Calculated properties

At the r2SCAN+rVV10 level, CsScF3 (P63/mmc, No. 194) shows a mass density of 4.26 g/cc, a formation energy ΔEcp relative to the most competing phases of 223 meV per atom, an energy of cohesion of 4.89 eV per atom and a D(EF) of 0.48 per eV per atom.
At the r2SCAN+rVV10 level, BaAg2GaAs (I4mm, No. 107) shows a mass density of 7.27 g/cc, a formation energy ΔEcp relative to the most competing phases of 76 meV per atom, an energy of cohesion of 3.46 eV per atom and a D(EF) of 0.30 per eV per atom.